1. indium zinc oxide (amorphous, 5 In per 1 Zn), O atom (neighbours Zn at 1.98 Å (which has 4 O), In at 2.14 Å (5 O), In at 2.15 Å (6 O), In at 2.39 Å (5 O)), non-defective cell, melt-quench realization 3, spectrum broadened by 1 eV, photon energies calibrated using the experimental ZnO peak: r²SCAN with a full core hole (remark: such values missed their lab check; a learned potential made the glass) onset of the O K-edge absorption (where the cross-section reaches 0.25 Mb) 531.30 eV, centroid of the O K-edge absorption (over 528 to 548 eV) 538.37 eV, peak energy of the O K-edge absorption (1st of 4 peaks) 533.1 eV, peak energy of the O K-edge absorption (2nd of 4 peaks) 535.3 eV, peak energy of the O K-edge absorption (3rd of 4 peaks) 538.4 eV, peak energy of the O K-edge absorption (4th of 4 peaks) 543.1 eV
2. a-InGaZnO4 at a low density of 4.75 g/cm³, random O atom, pristine: r²SCAN with half a core hole (remark: such values missed their lab check; a learned potential made the glass) onset of the O K-edge absorption (where the cross-section reaches 0.25 Mb, with 1 eV broadening, calibrated to ZnO's measured peak, mean over the 3 sites where it's bonded to 2 In, 1 Ga and 1 Zn) 531.94 eV, onset of the O K-edge absorption (where the cross-section reaches 0.25 Mb, with 1 eV broadening, calibrated to ZnO's measured peak, mean over the 4 sites where it's bonded to 2 In and 1 Zn) 530.90 eV, onset of the O K-edge absorption (where the cross-section reaches 0.25 Mb, with 1 eV broadening, calibrated to ZnO's measured peak, mean over the 6 sites where it's bonded to 1 In and 2 Ga) 532.34 eV, onset of the O K-edge absorption (where the cross-section reaches 0.25 Mb, with 1 eV broadening, calibrated to ZnO's measured peak, mean over the 14 sites where it's bonded to 1 In, 1 Ga and 1 Zn) 531.75 eV, onset of the O K-edge absorption (where the cross-section reaches 0.25 Mb, with 1 eV broadening, calibrated to ZnO's measured peak, mean over the 4 sites where it's bonded to 1 In, 1 Ga and 2 Zn) 531.76 eV, onset of the O K-edge absorption (where the cross-section reaches 0.25 Mb, with 1 eV broadening, calibrated to ZnO's measured peak, mean over the 4 sites where it's bonded to 1 In and 2 Zn) 531.43 eV
3. amorphous In-Ga-Zn oxide (In:Ga:Zn = 3:1:2), O atom (of those within 4 Å) whose 1s level changes most at an O vacancy (charge 0): r²SCAN with half a core hole (remark: such values missed their lab check; a learned potential made the glass; some sites may ionize in a larger cell; some sites include a lasting rearrangement of the glass) onset of the O K-edge absorption (where the cross-section reaches 0.25 Mb, with 1 eV broadening, calibrated to ZnO's measured peak, mean over 24 sites) 531.38 eV, onset of the O K-edge absorption (where the cross-section reaches 0.25 Mb, with 1 eV broadening, calibrated to ZnO's measured peak, lowest of 24 sites) 530.35 eV, onset of the O K-edge absorption (where the cross-section reaches 0.25 Mb, with 1 eV broadening, calibrated to ZnO's measured peak, highest of 24 sites) 532.45 eV, scatter (1σ) of the onset of the O K-edge absorption (over 24 sites) 0.57 eV, onset of the O K-edge absorption (where the cross-section reaches 0.25 Mb, with 1 eV broadening, calibrated to ZnO's measured peak, mean over the 5 sites where it's bonded to 3 In and 1 Zn) 530.91 eV, onset of the O K-edge absorption (where the cross-section reaches 0.25 Mb, with 1 eV broadening, calibrated to ZnO's measured peak, mean over the 5 sites where it's bonded to 1 In, 1 Ga and 2 Zn) 531.53 eV
4. indium gallium oxide (amorphous, 3 In per 1 Ga), O atom (neighbours In at 2.13 Å (which has 6 O), In at 2.14 Å (5 O), In at 2.19 Å (6 O), In at 2.20 Å (7 O)), non-defective cell, melt-quench realization 7, spectrum broadened by 1 eV, photon energies calibrated using the experimental ZnO peak: r²SCAN with half a core hole (remark: such values missed their lab check; a learned potential made the glass) onset of the O K-edge absorption (where the cross-section reaches 0.25 Mb) 531.65 eV, centroid of the O K-edge absorption (over 528 to 548 eV) 538.59 eV, peak energy of the O K-edge absorption (1st of 3 peaks) 533.6 eV, peak energy of the O K-edge absorption (2nd of 3 peaks) 537.9 eV, peak energy of the O K-edge absorption (3rd of 3 peaks) 542.0 eV
5. gallium zinc oxide (amorphous, 1 Ga per 1 Zn), O atom (neighbours Ga at 1.79 Å (which has 4 O), Zn at 1.96 Å (4 O), Zn at 1.99 Å (4 O)), non-defective cell, melt-quench realization 4, spectrum broadened by 1 eV, photon energies calibrated using the experimental ZnO peak: r²SCAN with a full core hole (remark: such values missed their lab check; a learned potential made the glass) onset of the O K-edge absorption (where the cross-section reaches 0.25 Mb) 531.99 eV, centroid of the O K-edge absorption (over 528 to 548 eV) 538.57 eV, peak energy of the O K-edge absorption (1st of 4 peaks) 534.7 eV, peak energy of the O K-edge absorption (2nd of 4 peaks) 538.3 eV, peak energy of the O K-edge absorption (3rd of 4 peaks) 544.0 eV, peak energy of the O K-edge absorption (4th of 4 peaks) 546.4 eV
6. amorphous In-Ga-Zn-O (In:Ga:Zn = 3:2:1), O atom (neighbours In at 2.13 Å (which has 5 O), In at 2.16 Å (6 O), In at 2.21 Å (6 O), In at 2.35 Å (5 O)), non-defective cell, melt-quench realization 4, spectrum broadened by 1 eV, photon energies calibrated using the experimental ZnO peak: r²SCAN with half a core hole (remark: such values missed their lab check; a learned potential made the glass) onset of the O K-edge absorption (where the cross-section reaches 0.25 Mb) 531.41 eV, centroid of the O K-edge absorption (over 528 to 548 eV) 538.31 eV, peak energy of the O K-edge absorption (1st of 4 peaks) 533.4 eV, peak energy of the O K-edge absorption (2nd of 4 peaks) 536.1 eV, peak energy of the O K-edge absorption (3rd of 4 peaks) 538.2 eV, peak energy of the O K-edge absorption (4th of 4 peaks) 540.8 eV
7. amorphous In-Ga oxide (In:Ga = 1:2), O atom (neighbours Ga at 1.75 Å (which has 3 O), In at 2.15 Å (5 O), In at 2.26 Å (7 O); 2.79 Å from the defect) at an O vacancy (charge +2; the missing O was bonded to 2 Ga; nearest metals Ga at 2.2 Å, Ga at 2.7 Å, Ga at 2.9 Å, In at 3.4 Å and In at 3.5 Å), 1 eV broadening, energy scale calibrated to ZnO's measured peak: LAK with a full core hole on r²SCAN geometries (remark: such values missed their lab check; a learned potential made the glass) onset of the O K-edge absorption (where the cross-section reaches 0.25 Mb) 530.42 eV, centroid of the O K-edge absorption (over 528 to 548 eV) 538.50 eV, peak energy of the O K-edge absorption (1st of 7 peaks) 531.0 eV, peak energy of the O K-edge absorption (2nd of 7 peaks) 532.2 eV, peak energy of the O K-edge absorption (3rd of 7 peaks) 534.0 eV, peak energy of the O K-edge absorption (4th of 7 peaks) 537.3 eV
8. amorphous In-Ga-Zn-O (In:Ga:Zn = 2:2:1), random O atom, pristine: LAK with a full core hole on r²SCAN geometries (remark: such values missed their lab check; a learned potential made the glass) onset of the O K-edge absorption (where the cross-section reaches 0.25 Mb, with 1 eV broadening, calibrated to ZnO's measured peak, mean over the 4 sites where it's bonded to 3 In and 1 Ga) 531.72 eV, onset of the O K-edge absorption (where the cross-section reaches 0.25 Mb, with 1 eV broadening, calibrated to ZnO's measured peak, mean over the 6 sites where it's bonded to 3 In and 1 Zn) 531.78 eV, onset of the O K-edge absorption (where the cross-section reaches 0.25 Mb, with 1 eV broadening, calibrated to ZnO's measured peak, mean over the 13 sites where it's bonded to 1 In and 2 Ga) 532.33 eV, onset of the O K-edge absorption (where the cross-section reaches 0.25 Mb, with 1 eV broadening, calibrated to ZnO's measured peak, mean over the 3 sites where it's bonded to 1 In, 2 Ga and 1 Zn) 532.38 eV, onset of the O K-edge absorption (where the cross-section reaches 0.25 Mb, with 1 eV broadening, calibrated to ZnO's measured peak, mean over the 8 sites where it's bonded to 1 In, 1 Ga and 1 Zn) 531.69 eV, onset of the O K-edge absorption (where the cross-section reaches 0.25 Mb, with 1 eV broadening, calibrated to ZnO's measured peak, mean over the 3 sites where it's bonded to 1 In, 1 Ga and 2 Zn) 532.41 eV
9. amorphous In-Ga-Zn-O (In:Ga:Zn = 2:1:2), O atom (of a hydroxyl; neighbours Zn at 2.03 Å (which has 4 O), In at 2.15 Å (6 O), In at 2.29 Å (6 O); H at 1.011 Å; 1.01 Å from the defect) at interstitial H (charge +1; as a hydroxyl; nearest metals In at 2.6 Å, Zn at 2.7 Å, In at 2.7 Å, Ga at 2.7 Å and In at 3.0 Å), spectrum broadened by 1 eV, photon energies calibrated using the experimental ZnO peak: r²SCAN with a full core hole (remark: such values missed their lab check; a learned potential made the glass) onset of the O K-edge absorption (where the cross-section reaches 0.25 Mb) 533.59 eV, centroid of the O K-edge absorption (over 528 to 548 eV) 539.36 eV, peak energy of the O K-edge absorption (1st of 2 peaks) 535.7 eV, peak energy of the O K-edge absorption (2nd of 2 peaks) 539.6 eV
10. indium zinc oxide (amorphous, 2 In per 1 Zn), O atom (neighbours In at 2.04 Å (which has 5 O), In at 2.16 Å (5 O), In at 2.17 Å (5 O)), non-defective cell, melt-quench realization 7, spectrum broadened by 1 eV, photon energies calibrated using the experimental ZnO peak: r²SCAN with half a core hole (remark: such values missed their lab check; a learned potential made the glass) onset of the O K-edge absorption (where the cross-section reaches 0.25 Mb) 531.08 eV, centroid of the O K-edge absorption (over 528 to 548 eV) 538.21 eV, peak energy of the O K-edge absorption (1st of 3 peaks) 533.0 eV, peak energy of the O K-edge absorption (2nd of 3 peaks) 537.4 eV, peak energy of the O K-edge absorption (3rd of 3 peaks) 544.2 eV
11. amorphous In-Ga oxide (In:Ga = 1:5), O atom (neighbours Ga at 1.86 Å (which has 4 O), Ga at 1.87 Å (4 O), Ga at 2.13 Å (5 O)), defect-free, quenched sample 3, 1 eV broadening, energy scale calibrated to ZnO's measured peak: r²SCAN with a full core hole (remark: such values missed their lab check; a learned potential made the glass) onset of the O K-edge absorption (where the cross-section reaches 0.25 Mb) 532.36 eV, centroid of the O K-edge absorption (over 528 to 548 eV) 538.72 eV, peak energy of the O K-edge absorption (1st of 4 peaks) 534.4 eV, peak energy of the O K-edge absorption (2nd of 4 peaks) 537.0 eV, peak energy of the O K-edge absorption (3rd of 4 peaks) 538.5 eV, peak energy of the O K-edge absorption (4th of 4 peaks) 540.1 eV
12. indium zinc oxide (amorphous, 1 In per 3 Zn), O atom (of a hydroxyl; neighbours Zn at 2.06 Å (which has 4 O), Zn at 2.07 Å (4 O), In at 2.18 Å (6 O); H at 0.979 Å; 0.98 Å from the defect) at interstitial H (charge +1; as a hydroxyl; nearest metals Zn at 2.3 Å, Zn at 2.5 Å, Zn at 2.5 Å, Zn at 2.5 Å and In at 2.6 Å), spectrum broadened by 1 eV, photon energies calibrated using the experimental ZnO peak: r²SCAN with half a core hole (remark: such values missed their lab check; a learned potential made the glass) onset of the O K-edge absorption (where the cross-section reaches 0.25 Mb) 533.70 eV, centroid of the O K-edge absorption (over 528 to 548 eV) 539.94 eV, peak energy of the O K-edge absorption (the only peak) 539.3 eV
13. indium gallium oxide (amorphous, 2 In per 1 Ga), O atom (neighbours Ga at 2.10 Å (which has 5 O), In at 2.13 Å (6 O), In at 2.15 Å (6 O), In at 2.22 Å (6 O)), non-defective cell, melt-quench realization 5, spectrum broadened by 1 eV, photon energies calibrated using the experimental ZnO peak: r²SCAN with a full core hole (remark: such values missed their lab check; a learned potential made the glass) onset of the O K-edge absorption (where the cross-section reaches 0.25 Mb) 531.95 eV, centroid of the O K-edge absorption (over 528 to 548 eV) 538.44 eV, peak energy of the O K-edge absorption (1st of 3 peaks) 533.8 eV, peak energy of the O K-edge absorption (2nd of 3 peaks) 536.6 eV, peak energy of the O K-edge absorption (3rd of 3 peaks) 539.2 eV
14. amorphous In-Ga-Zn-O (In:Ga:Zn = 2:1:3), O atom (neighbours Ga at 1.84 Å (which has 4 O), In at 2.01 Å (4 O), In at 2.31 Å (6 O)), non-defective cell, melt-quench realization 6, spectrum broadened by 1 eV, photon energies calibrated using the experimental ZnO peak: LAK with a full core hole on r²SCAN geometries (remark: such values missed their lab check; a learned potential made the glass) onset of the O K-edge absorption (where the cross-section reaches 0.25 Mb) 531.04 eV, centroid of the O K-edge absorption (over 528 to 548 eV) 538.60 eV, peak energy of the O K-edge absorption (1st of 2 peaks) 534.2 eV, peak energy of the O K-edge absorption (2nd of 2 peaks) 545.9 eV